Ge4H, nanosheet, fluorine replacing the outermost hydrogen; PBE; calculated band gap Eg 0.00 eV
(010)-oriented Li2AgCl3 surface (No. 71), 10.5 Å thick layer; PW91; calculated band gap Eg 3.07 eV
PdNi (P-6m2), (11-20) surface, 6.6 Å film; PBEsol; calculated band gap Eg 0.00 eV
ordered Ga0.25Al0.75P (No. 9); PBE0; calculated band gap Eg 3.00 eV